Calculations on CaN₂ (Pa3̄, No. 205) with r²SCAN+rVV10 yield a magnetic moment of 0.00 μB per atom.

Calculations on K8Pb (I4/mmm) with r²SCAN yield a magnetic moment of 0.22 μB per atom.